tetragonal Co<sub>2</sub>Fe<sub>3</sub>Pd(110) slab [#123], 7.7 Å thick film by DFT-r2SCAN -> magnetic moment 2.19 μB/atom
cubic AgBC<sub>4</sub>N<sub>4</sub> [#215], Y<sub>Ag</sub> defect, 1 in every 4 substituted by DFT-PBEsol -> lattice constant a 5.715 Å, mean distance from the doped site to its 4 nearest neighbours 2.251 Å, change in volume per atom 1.384 %